compound, system, theory, remark, result
Mg-doped 3C-SiC (F-43m) with 3.12% of the Si sites substituted (1.5×10²¹ cm⁻³), "periodic array of neutral dopants, at the undoped r2SCAN lattice, no spin-orbit coupling", LAK on r2SCAN geometries, not checked against measurements; its carriers are neither clearly free nor bound, shift of the conduction band edge on doping (aligned at the host's cores) 0.099 eV; spectral weight kept by the conduction band edge 98 %; share of the conduction band edge on Mg 0.8 %; spin splitting of the conduction band edge (minority minus majority) -0.004 eV
crystalline silicon (Fd-3m) doped to 1.5×10²¹ cm⁻³ with substitutional cadmium (3.12 atomic percent), "periodic array of neutral dopants, at the undoped r2SCAN lattice, no spin-orbit coupling", LAK on r2SCAN geometries, not checked against measurements; its carriers are neither clearly free nor bound, shift of the conduction band edge on doping (aligned at the host's cores) 0.167 eV; spectral weight kept by the conduction band edge 94 %; share of the conduction band edge on Cd 3.1 %
"Be-doped 4H-SiC (P6₃mc, 3.0×10²¹ cm⁻³, 6.25% of Si sites substituted)", "periodic array of neutral dopants, site beside 4 C (hexagonal), at the undoped r2SCAN lattice, site symmetry 3m, no spin-orbit coupling", r2SCAN meta-GGA, "not checked against measurements; another form is close in energy, and other methods may prefer it; its carriers are neither clearly free nor bound", shift of the conduction band edge on doping (aligned at the host's cores) 0.269 eV; spectral weight kept by the conduction band edge 98 %; share of the conduction band edge on Be 0.6 %; spin splitting of the conduction band edge (minority minus majority) 0.015 eV